Simulation summary

| Compound | Space group | Method | Result |
|---|---|---|---|
| ZnAl2Se4 | I-4 | the RPA on two polymorphs | correction by the RPA to the energy above the start 0.0 meV per atom; energy above the start by the RPA 0.0 meV per atom |
| LaF3 | P63/mmc | the RPA on two polymorphs | correction by the RPA to the energy above the start 0.0 meV per atom; energy above the start by the RPA 0.0 meV per atom; lowering by the RPA of the energy above the start 0.0 meV per atom |
| α-P3N5 | C2/c | the RPA on two polymorphs | correction by the RPA to the energy above the start 0.0 meV per atom; energy above the start by the RPA 0.0 meV per atom |
| beta-Si3N4 | - | the RPA on two polymorphs | correction by the RPA to the energy above the start 0.0 meV per atom; energy above the start by the RPA 0.0 meV per atom |
| NaNbO3 | Pna21 | the RPA on two polymorphs | correction by the RPA to the energy above the start 0.0 meV per atom; energy above the start by the RPA 0.0 meV per atom |
| ScF3 | P6/mmm | the RPA on two polymorphs | correction by the RPA to the energy above the start 0.0 meV per atom; energy above the start by the RPA 0.0 meV per atom; lowering by the RPA of the energy above the start 0.0 meV per atom |
| LaMoN3 | C2/c | the RPA on two polymorphs | correction by the RPA to the energy above the start 0.0 meV per atom; energy above the start by the RPA 0.0 meV per atom; lowering by the RPA of the energy above the start 0.0 meV per atom |
| HP-Bi2O3 | P31c | the RPA on two polymorphs | correction by the RPA to the energy above the start 0.0 meV per atom; energy above the start by the RPA 0.0 meV per atom |